First-principles data

## tetragonal InZn2AgTe4 (space group I-42m, #121), (001) slab, a half layer of Zn termination above 2 Te
r2SCAN+rVV10 results
surface energy: 0.5 J/m²

## rhombohedral AgAsSe2 (space group R-3m, #166), (10-14) slab, AgAsSe2 termination above AgAsSe2
DFT-r2SCAN results
tensile surface stress averaged over directions: 0.3 N/m

## Ag4Br5F2 (space group C2/m)
r2SCAN+rVV10 results
exfoliation energy: 21.1 meV/Å²
exfoliation energy: 47 meV/atom
layer states at Fermi level: 0.41 per eV per atom
layer work function: 6.23 eV
layer net moment: 0.36 μB per formula unit

## CaMnIrGe2 (space group I-4m2), (101) surface, ending in Ca over Ir
DFT-r2SCAN results
work function: 2.5 eV

## orthorhombic NiZn2O4 (space group Imma, #74), (011) slab, Ni termination above Zn
DFT-r2SCAN results
work function: 3.7 eV

## 3C-SiC, diffusion of Si-site As via Si vacancies, charge state +1
RPA+ on HSE06's orbitals results
remark: In r2SCAN the search met a form with two or more host atoms on other elements' sites, 2.7 eV under the path's top; The program warned of excitonic_instability at the lowest form or on the highest hop, so an electronic state may not be the lowest; At the highest saddle the closed shell isn't the lowest electronic state; If the spin changes on the way, to 2 unpaired electrons, the barrier in r2SCAN could be as low as 5.59 eV; If the spin changes on the way, to 2 unpaired electrons, the barrier in HSE06 could be as low as 6.25 eV; The program warned of gap_may_close; this method missed its lab check
migration barrier (in all three dimensions): 6.61 eV

## rhombohedral PtMnF6 (space group R-3, #148), (10-11) slab, a half layer of Mn termination above F, from the bulk band edges
DFT-HSE06 results
ionization potential: 8.8 eV

## ScPSe3S (space group P-1), Se vacancy, site 2i at 0.12 0.54 0.79
r2SCAN+rVV10 with HSE06 band edges results
remark: further charges may be stable
zero phonon line (electron capture at charge +1): 1.45 eV
relaxation energy (electron capture at charge +1): 0.58 eV
mean phonon energy (electron capture at charge +1): 33 meV
lower bound on the Huang Rhys factor (electron capture at charge +1): 17.7
classical barrier to nonradiative capture (electron capture at charge +1): 0.33 eV
emission peak if radiative (electron capture at charge +1): 0.88 eV